Calculations on CrTiCN [Cm] with DFT-r2SCAN yield an average DOS within approximately ±0.4 eV of the Fermi level of 0.155 states/eV per atom and a maximum spin magnetic moment on a single atom of 2.299 Bohr magnetons.